Calculated properties

| compound | symmetry | functional | calculated least direct gap [eV] |
|---|---|---|---|
| Co4I3Br3Cl2 | P2 | r²SCAN+U+rVV10 | 2.55 |